DFT results

At the r2SCAN level, Ca₂MgZn [P4/mmm] shows a wavelength (dip in reflectance) of 570 nm and a reflectance (dip in reflectance) of 57 %.
According to r2SCAN, CmPd₃ [Pm-3m] has an interband ε2 (0.5 eV) of 4.6, an interband ε2 (0.75 eV) of 1.6, an interband ε2 (1 eV) of 1.2, an interband ε2 (1.25 eV) of 6.2, an interband ε2 (1.5 eV) of 13 and an interband ε2 (2 eV) of 8.2.
At the r2SCAN level, Mg₂ScHf₃N₆ [C2/m] shows an interband ε2 (0.5 eV) of 1.0, an interband ε2 (0.75 eV) of 0.28, an interband ε2 (1 eV) of 0.60, an interband ε2 (1.25 eV) of 1.2, an interband ε2 (1.5 eV) of 0.51 and an interband ε2 (2 eV) of 0.17.
At the r2SCAN+U+rVV10 level, Cs2CoBr4Cl2 [Immm] shows a quadrupole coupling size (Co) of 104 MHz, a highest NQR line (Co) of 22.3 MHz, a field gradient Vzz (Br) of 38.2 ×10²¹ V/m², a field gradient's asymmetry (Br) of 0.41, a quadrupole coupling size (Br) of 285 MHz and a highest NQR line (Br) of 146 MHz.